At the SevenNet-0 (machine-learned potential) level, InBa₂AsO₆ (space group #225) shows a lowest optical phonon at the zone centre (negative if imaginary) of 103.2 cm⁻¹.